With Boltzmann equation in PET-MAD, on a structure that the potential relaxed and DFT didn't, we obtain for ZnIn2SnP4 (I-42m) (temperature: 300) a κC/(κP + κC) at 300 K (phonon BTE, ML potential) of 0.14 %, a 4-phonon scattering normalised by total scattering for heat-transporting modes at 300 K (phonon Boltzmann equation, MLFF) of 18.9 %, a MLIP-BTE mean free path Λ50 at 50% thermal conductivity accumulation at 300 K of 389.1 nm, a κL along a at 300 K (MLIP, BTE) of 37.95 W/m·K, a BTE-calculated LTC along the b axis at 300 K using a machine-learning force field (MLFF) of 37.95 W/m·K and a κph ∥ c (300 K, BTE, ML potential) of 37.90 W/m·K.
With Boltzmann equation in PET-MAD, on a structure that the potential relaxed and DFT didn't, we obtain for Li3Y3Te2O12 (Ia-3d) (temperature: 300) a κC/(κP + κC) at 300 K (phonon BTE, ML potential) of 11.52 %, a 4-phonon scattering normalised by total scattering for heat-transporting modes at 300 K (phonon Boltzmann equation, MLFF) of 2.4 %, a MLIP-BTE mean free path Λ50 at 50% thermal conductivity accumulation at 300 K of 107.5 nm, a κL along a at 300 K (MLIP, BTE) of 7.41 W/m·K, a BTE-calculated LTC along the b axis at 300 K using a machine-learning force field (MLFF) of 7.41 W/m·K and a κph ∥ c (300 K, BTE, ML potential) of 7.41 W/m·K.
Calculations on ThCoBi (F4̄3m, cubic) (temperature: 300) with Boltzmann equation in PET-MAD, on a structure that the potential relaxed and DFT didn't yield a κC/(κP + κC) at 300 K (phonon BTE, ML potential) of 4.00 %, a 4-phonon scattering normalised by total scattering for heat-transporting modes at 300 K (phonon Boltzmann equation, MLFF) of 12.0 %, a MLIP-BTE mean free path Λ50 at 50% thermal conductivity accumulation at 300 K of 13.9 nm, a κL along a at 300 K (MLIP, BTE) of 6.98 W/m·K, a BTE-calculated LTC along the b axis at 300 K using a machine-learning force field (MLFF) of 6.98 W/m·K and a κph ∥ c (300 K, BTE, ML potential) of 6.98 W/m·K.
With Boltzmann equation in PET-OMat, on a structure that the potential relaxed and DFT didn't, we obtain for FeAl₂P₃O₁₂ (R3̄c, rhombohedral) (temperature: 300) a κC/(κP + κC) at 300 K (phonon BTE, ML potential) of 11.19 %, a 4-phonon scattering normalised by total scattering for heat-transporting modes at 300 K (phonon Boltzmann equation, MLFF) of 5.1 %, a MLIP-BTE mean free path Λ50 at 50% thermal conductivity accumulation at 300 K of 48.7 nm, a κL along a at 300 K (MLIP, BTE) of 6.33 W/m·K, a BTE-calculated LTC along the b axis at 300 K using a machine-learning force field (MLFF) of 6.33 W/m·K and a κph ∥ c (300 K, BTE, ML potential) of 5.85 W/m·K.
With Boltzmann equation in PET-MAD, on a structure that the potential relaxed and DFT didn't, we obtain for RbBaSnNbO6 (F-43m) (temperature: 300) a κC/(κP + κC) at 300 K (phonon BTE, ML potential) of 4.00 %, a 4-phonon scattering normalised by total scattering for heat-transporting modes at 300 K (phonon Boltzmann equation, MLFF) of 4.0 %, a MLIP-BTE mean free path Λ50 at 50% thermal conductivity accumulation at 300 K of 29.1 nm, a κL along a at 300 K (MLIP, BTE) of 9.73 W/m·K, a BTE-calculated LTC along the b axis at 300 K using a machine-learning force field (MLFF) of 9.73 W/m·K and a κph ∥ c (300 K, BTE, ML potential) of 9.73 W/m·K.
With Boltzmann equation in PET-MAD, on a structure that the potential relaxed and DFT didn't, we obtain for CaSiN₂ (P2₁2₁2₁, orthorhombic) (temperature: 300) a κC/(κP + κC) at 300 K (phonon BTE, ML potential) of 6.71 %, a 4-phonon scattering normalised by total scattering for heat-transporting modes at 300 K (phonon Boltzmann equation, MLFF) of 4.9 %, a MLIP-BTE mean free path Λ50 at 50% thermal conductivity accumulation at 300 K of 27.8 nm, a κL along a at 300 K (MLIP, BTE) of 8.09 W/m·K, a BTE-calculated LTC along the b axis at 300 K using a machine-learning force field (MLFF) of 6.30 W/m·K and a κph ∥ c (300 K, BTE, ML potential) of 6.90 W/m·K.
Calculations on B₂O₃ (Pbcn, orthorhombic) (temperature: 300) with Boltzmann equation in PET-MAD, on a structure that the potential relaxed and DFT didn't yield a κC/(κP + κC) at 300 K (phonon BTE, ML potential) of 0.89 %, a 4-phonon scattering normalised by total scattering for heat-transporting modes at 300 K (phonon Boltzmann equation, MLFF) of 3.2 %, a MLIP-BTE mean free path Λ50 at 50% thermal conductivity accumulation at 300 K of 138.3 nm, a κL along a at 300 K (MLIP, BTE) of 67.07 W/m·K, a BTE-calculated LTC along the b axis at 300 K using a machine-learning force field (MLFF) of 88.48 W/m·K and a κph ∥ c (300 K, BTE, ML potential) of 80.52 W/m·K. As measured, B2O3 (amorphous) has a thermal conductivity of 0.58 W/(m K) (300 K).
With Boltzmann equation in PET-MAD, on a structure that the potential relaxed and DFT didn't, we obtain for CaHfO3 (R-3) (temperature: 300) a κC/(κP + κC) at 300 K (phonon BTE, ML potential) of 3.48 %, a 4-phonon scattering normalised by total scattering for heat-transporting modes at 300 K (phonon Boltzmann equation, MLFF) of 3.4 %, a MLIP-BTE mean free path Λ50 at 50% thermal conductivity accumulation at 300 K of 79.7 nm, a κL along a at 300 K (MLIP, BTE) of 10.27 W/m·K, a BTE-calculated LTC along the b axis at 300 K using a machine-learning force field (MLFF) of 10.27 W/m·K and a κph ∥ c (300 K, BTE, ML potential) of 7.76 W/m·K.
Calculations on Cs₂Rb₃SiBiAs₂ (P2₁/m, monoclinic) (temperature: 300) with Boltzmann equation in PET-MAD, on a structure that the potential relaxed and DFT didn't yield a κC/(κP + κC) at 300 K (phonon BTE, ML potential) of 23.64 %, a 4-phonon scattering normalised by total scattering for heat-transporting modes at 300 K (phonon Boltzmann equation, MLFF) of 15.4 %, a MLIP-BTE mean free path Λ50 at 50% thermal conductivity accumulation at 300 K of 13.3 nm, a κL along a at 300 K (MLIP, BTE) of 0.33 W/m·K, a BTE-calculated LTC along the b axis at 300 K using a machine-learning force field (MLFF) of 0.47 W/m·K and a κph ∥ c (300 K, BTE, ML potential) of 0.35 W/m·K.
Calculations on NaInO₂ (R3̄m, rhombohedral) (temperature: 300) with Boltzmann equation in PET-MAD, on a structure that the potential relaxed and DFT didn't yield a κC/(κP + κC) at 300 K (phonon BTE, ML potential) of 1.86 %, a 4-phonon scattering normalised by total scattering for heat-transporting modes at 300 K (phonon Boltzmann equation, MLFF) of 8.2 %, a MLIP-BTE mean free path Λ50 at 50% thermal conductivity accumulation at 300 K of 27.5 nm, a κL along a at 300 K (MLIP, BTE) of 13.61 W/m·K, a BTE-calculated LTC along the b axis at 300 K using a machine-learning force field (MLFF) of 13.61 W/m·K and a κph ∥ c (300 K, BTE, ML potential) of 5.52 W/m·K.
With Boltzmann equation in PET-MAD, on a structure that the potential relaxed and DFT didn't, we obtain for KAl₃SnP₄ (R3m, rhombohedral) (temperature: 300) a κC/(κP + κC) at 300 K (phonon BTE, ML potential) of 0.79 %, a 4-phonon scattering normalised by total scattering for heat-transporting modes at 300 K (phonon Boltzmann equation, MLFF) of 11.8 %, a MLIP-BTE mean free path Λ50 at 50% thermal conductivity accumulation at 300 K of 29.0 nm, a κL along a at 300 K (MLIP, BTE) of 14.50 W/m·K, a BTE-calculated LTC along the b axis at 300 K using a machine-learning force field (MLFF) of 14.50 W/m·K and a κph ∥ c (300 K, BTE, ML potential) of 2.25 W/m·K.
With Boltzmann equation in PET-OMat, on a structure that the potential relaxed and DFT didn't, we obtain for LuMoO₃ (R3c, rhombohedral) (temperature: 300) a κC/(κP + κC) at 300 K (phonon BTE, ML potential) of 1.00 %, a 4-phonon scattering normalised by total scattering for heat-transporting modes at 300 K (phonon Boltzmann equation, MLFF) of 4.0 %, a MLIP-BTE mean free path Λ50 at 50% thermal conductivity accumulation at 300 K of 158.3 nm, a κL along a at 300 K (MLIP, BTE) of 17.21 W/m·K, a BTE-calculated LTC along the b axis at 300 K using a machine-learning force field (MLFF) of 17.21 W/m·K and a κph ∥ c (300 K, BTE, ML potential) of 18.25 W/m·K.
With Boltzmann equation in PET-MAD, on a structure that the potential relaxed and DFT didn't, we obtain for TlLaIn₁₂Te₂₀ (C2, monoclinic) (temperature: 300) a κC/(κP + κC) at 300 K (phonon BTE, ML potential) of 23.83 %, a 4-phonon scattering normalised by total scattering for heat-transporting modes at 300 K (phonon Boltzmann equation, MLFF) of 15.3 %, a MLIP-BTE mean free path Λ50 at 50% thermal conductivity accumulation at 300 K of 32.0 nm, a κL along a at 300 K (MLIP, BTE) of 0.38 W/m·K, a BTE-calculated LTC along the b axis at 300 K using a machine-learning force field (MLFF) of 0.25 W/m·K and a κph ∥ c (300 K, BTE, ML potential) of 0.40 W/m·K.
Calculations on Mg₂GeO₄ (Fd3̄m, cubic) (temperature: 300) with Boltzmann equation in PET-MAD, on a structure that the potential relaxed and DFT didn't yield a κC/(κP + κC) at 300 K (phonon BTE, ML potential) of 2.24 %, a 4-phonon scattering normalised by total scattering for heat-transporting modes at 300 K (phonon Boltzmann equation, MLFF) of 2.0 %, a MLIP-BTE mean free path Λ50 at 50% thermal conductivity accumulation at 300 K of 92.2 nm, a κL along a at 300 K (MLIP, BTE) of 32.22 W/m·K, a BTE-calculated LTC along the b axis at 300 K using a machine-learning force field (MLFF) of 32.22 W/m·K and a κph ∥ c (300 K, BTE, ML potential) of 32.22 W/m·K.
Calculations on Ca2CdVO4 (P4/mmm) (temperature: 300) with Boltzmann equation in PET-OMat, on a structure that the potential relaxed and DFT didn't yield a κC/(κP + κC) at 300 K (phonon BTE, ML potential) of 4.40 %, a 4-phonon scattering normalised by total scattering for heat-transporting modes at 300 K (phonon Boltzmann equation, MLFF) of 14.2 %, a MLIP-BTE mean free path Λ50 at 50% thermal conductivity accumulation at 300 K of 103.8 nm, a κL along a at 300 K (MLIP, BTE) of 8.82 W/m·K, a BTE-calculated LTC along the b axis at 300 K using a machine-learning force field (MLFF) of 8.82 W/m·K and a κph ∥ c (300 K, BTE, ML potential) of 9.11 W/m·K.
Calculations on HfZr₂GeO₈ (I4̄2m, tetragonal) (temperature: 300) with Boltzmann equation in PET-MAD, on a structure that the potential relaxed and DFT didn't yield a κC/(κP + κC) at 300 K (phonon BTE, ML potential) of 9.61 %, a 4-phonon scattering normalised by total scattering for heat-transporting modes at 300 K (phonon Boltzmann equation, MLFF) of 8.6 %, a MLIP-BTE mean free path Λ50 at 50% thermal conductivity accumulation at 300 K of 14.1 nm, a κL along a at 300 K (MLIP, BTE) of 5.02 W/m·K, a BTE-calculated LTC along the b axis at 300 K using a machine-learning force field (MLFF) of 5.02 W/m·K and a κph ∥ c (300 K, BTE, ML potential) of 4.03 W/m·K.
With Boltzmann equation in PET-OMat, on a structure that the potential relaxed and DFT didn't, we obtain for CaV₂O₅ (Pmmn, orthorhombic) (temperature: 300) a κC/(κP + κC) at 300 K (phonon BTE, ML potential) of 7.73 %, a 4-phonon scattering normalised by total scattering for heat-transporting modes at 300 K (phonon Boltzmann equation, MLFF) of 10.8 %, a MLIP-BTE mean free path Λ50 at 50% thermal conductivity accumulation at 300 K of 6.4 nm, a κL along a at 300 K (MLIP, BTE) of 4.04 W/m·K, a BTE-calculated LTC along the b axis at 300 K using a machine-learning force field (MLFF) of 4.99 W/m·K and a κph ∥ c (300 K, BTE, ML potential) of 2.64 W/m·K.
Calculations on YTa₃O₆ (P6₃/mcm, hexagonal) (temperature: 300) with Boltzmann equation in PET-MAD, on a structure that the potential relaxed and DFT didn't yield a κC/(κP + κC) at 300 K (phonon BTE, ML potential) of 0.66 %, a 4-phonon scattering normalised by total scattering for heat-transporting modes at 300 K (phonon Boltzmann equation, MLFF) of 5.2 %, a MLIP-BTE mean free path Λ50 at 50% thermal conductivity accumulation at 300 K of 80.6 nm, a κL along a at 300 K (MLIP, BTE) of 30.66 W/m·K, a BTE-calculated LTC along the b axis at 300 K using a machine-learning force field (MLFF) of 30.66 W/m·K and a κph ∥ c (300 K, BTE, ML potential) of 10.24 W/m·K.
Calculations on CdIn₂PbP₄ (I4̄2m, tetragonal) (temperature: 300) with Boltzmann equation in PET-MAD, on a structure that the potential relaxed and DFT didn't yield a κC/(κP + κC) at 300 K (phonon BTE, ML potential) of 0.24 %, a 4-phonon scattering normalised by total scattering for heat-transporting modes at 300 K (phonon Boltzmann equation, MLFF) of 21.3 %, a MLIP-BTE mean free path Λ50 at 50% thermal conductivity accumulation at 300 K of 330.2 nm, a κL along a at 300 K (MLIP, BTE) of 22.38 W/m·K, a BTE-calculated LTC along the b axis at 300 K using a machine-learning force field (MLFF) of 22.38 W/m·K and a κph ∥ c (300 K, BTE, ML potential) of 21.67 W/m·K.
Calculations on ZnPt₃O₇ (P1̄, triclinic) (temperature: 300) with Boltzmann equation in PET-MAD, on a structure that the potential relaxed and DFT didn't yield a κC/(κP + κC) at 300 K (phonon BTE, ML potential) of 1.00 %, a 4-phonon scattering normalised by total scattering for heat-transporting modes at 300 K (phonon Boltzmann equation, MLFF) of 6.0 %, a MLIP-BTE mean free path Λ50 at 50% thermal conductivity accumulation at 300 K of 242.5 nm, a κL along a at 300 K (MLIP, BTE) of 69.62 W/m·K, a BTE-calculated LTC along the b axis at 300 K using a machine-learning force field (MLFF) of 59.47 W/m·K and a κph ∥ c (300 K, BTE, ML potential) of 32.62 W/m·K.
Calculations on 2H-LiNbSe₂ (temperature: 300) with Boltzmann equation in PET-MAD, on a structure that the potential relaxed and DFT didn't yield a κC/(κP + κC) at 300 K (phonon BTE, ML potential) of 1.12 %, a 4-phonon scattering normalised by total scattering for heat-transporting modes at 300 K (phonon Boltzmann equation, MLFF) of 9.4 %, a MLIP-BTE mean free path Λ50 at 50% thermal conductivity accumulation at 300 K of 35.6 nm, a κL along a at 300 K (MLIP, BTE) of 14.31 W/m·K, a BTE-calculated LTC along the b axis at 300 K using a machine-learning force field (MLFF) of 14.31 W/m·K and a κph ∥ c (300 K, BTE, ML potential) of 3.39 W/m·K.
With Boltzmann equation in PET-OMat, on a structure that the potential relaxed and DFT didn't, we obtain for BaOs2O6 (P-31m) (temperature: 300) a κC/(κP + κC) at 300 K (phonon BTE, ML potential) of 5.66 %, a 4-phonon scattering normalised by total scattering for heat-transporting modes at 300 K (phonon Boltzmann equation, MLFF) of 8.9 %, a MLIP-BTE mean free path Λ50 at 50% thermal conductivity accumulation at 300 K of 12.6 nm, a κL along a at 300 K (MLIP, BTE) of 4.20 W/m·K, a BTE-calculated LTC along the b axis at 300 K using a machine-learning force field (MLFF) of 4.20 W/m·K and a κph ∥ c (300 K, BTE, ML potential) of 1.80 W/m·K.
With Boltzmann equation in PET-MAD, on a structure that the potential relaxed and DFT didn't, we obtain for NaCaTi3NbV2Co6Sb8 (Pm) (temperature: 300) a κC/(κP + κC) at 300 K (phonon BTE, ML potential) of 5.35 %, a 4-phonon scattering normalised by total scattering for heat-transporting modes at 300 K (phonon Boltzmann equation, MLFF) of 5.1 %, a MLIP-BTE mean free path Λ50 at 50% thermal conductivity accumulation at 300 K of 40.9 nm, a κL along a at 300 K (MLIP, BTE) of 5.06 W/m·K, a BTE-calculated LTC along the b axis at 300 K using a machine-learning force field (MLFF) of 5.39 W/m·K and a κph ∥ c (300 K, BTE, ML potential) of 1.50 W/m·K.
Calculations on NiO2 (Fd-3m) (temperature: 300, grain: 50) with Boltzmann equation in PET-MAD, on a structure that the potential relaxed and DFT didn't yield a κC/(κP + κC) at 300 K (phonon BTE, ML potential) of 1.00 %, a 4-phonon scattering normalised by total scattering for heat-transporting modes at 300 K (phonon Boltzmann equation, MLFF) of 2.0 %, a MLIP-BTE mean free path Λ50 at 50% thermal conductivity accumulation at 300 K of 224.7 nm, a κL along a at 300 K (MLIP, BTE) of 97.73 W/m·K, a BTE-calculated LTC along the b axis at 300 K using a machine-learning force field (MLFF) of 97.73 W/m·K and a κph ∥ c (300 K, BTE, ML potential) of 97.73 W/m·K.